Calculated properties

formula	space group	system	functional	remark	electron affinity [eV]	expt.
rhombohedral ordered CdS0.2Te0.8(11-20)	R3m	slab thickness = 9.0 Å	r2SCAN	-	3.86	-
monoclinic MgMoF6	C2/m	two-dimensional structure, thickness of 2 layers	HSE03	-	5.57	-
InAlAsSb	Pmn21	(110) surface, 7.5 Å film	PBEsol	-	3.87	-
monoclinic CsHgBrI2(010)	P21/m	slab thickness = 10.1 Å	PBEsol	-	3.84	-
rhombohedral HoOF(10-11)	-	slab thickness = 6.4 Å	HSE06	-	2.12	-
tetragonal ordered GaAs0.8Sb0.2(100)	I-4	slab thickness = 13.6 Å	r²SCAN+D3(BJ)-ATM	-	3.64	-
rhombohedral InSnBr3(11-20)	R3c	slab thickness = 15.9 Å	r2SCAN	-	3.47	-
GeTe2	-	(001) film, about 12 Å thick, with Se for the outermost Te	r2SCAN	-	4.79	-
tetragonal GaGe2Sb(110)	I-42d	slab thickness = 4.2 Å	HSE06	-	4.68	-
trigonal Cd2SnS2Se(11-20)	P3m1	slab thickness = 7.9 Å	HISS	-	3.63	-
MgCd3STe3	P3m1	(11-20) surface, 8.9 Å film	N12-SX	-	3.14	-
monoclinic Sc2Te3(010)	P21/m	slab thickness = 8.1 Å	PBEsol	-	4.48	-
orthorhombic Hg2ZnS3(100)	Cmc21	slab thickness = 12.1 Å	HSE06	-	4.38	-
orthorhombic BaZnO2(010)	Pna21	slab thickness = 3.7 Å	PBEsol+D3(BJ)	-	0.34	-
ordered W0.5Mo0.5S0.5Se1.5	-	neutral vacant Se site (site 2 of 3) in a sheet, periodic cell with 36 atoms	r²SCAN-L	doubtful	4.46	-
hexagonal SrCuAs(11-20)	P-6m2	slab thickness = 4.2 Å	LDA	-	2.95	-
YFBr2	-	neutral vacant Br site in a sheet, periodic cell with 36 atoms	BEEF-vdW	-	3.80	-
SiBiTe3	R-3	sheet, 2 layers	r2SCAN	-	3.86	-
tetragonal Mg2CuInS4(100)	I-42m	slab thickness = 14.0 Å	PBEsol	-	3.96	-
orthorhombic In2SnTeO8(010)	Cmmm	slab thickness = 3.5 Å	HSE06	-	5.05	-
rhombohedral ordered Mg0.25Hg0.5Zn0.25S(11-20)	R3m	slab thickness = 10.1 Å	HSE06	-	4.10	-
BaMnP2S8	P-3	(11-20) surface, 8.7 Å film	r2SCAN	-	5.89	-
orthorhombic WSeTe	Pmmn	two-dimensional structure, thickness of 2 layers	r²SCAN+rVV10	-	3.80	-
tetragonal HfO2(101)	-	slab thickness = 14.6 Å	TASK	-	1.33	HfO2 (phase not stated): electron affinity 2.5 eV